Computed values

Calculations on Np(SO4)2 (C2/m) with r2SCAN yield a cell volume per atom of 12 A^3/atom.
With r2SCAN+rVV10, we obtain for trigonal EuCd₂As₂ (No. 164) a single-crystal elastic constant C11 of 111 GPa, a single-crystal elastic constant C12 of 37.0 GPa, a single-crystal elastic constant C13 of 34.0 GPa, a single-crystal elastic constant C33 of 87.0 GPa, a single-crystal elastic constant C44 of 30.0 GPa and a single-crystal elastic constant C14 of 3.8 GPa.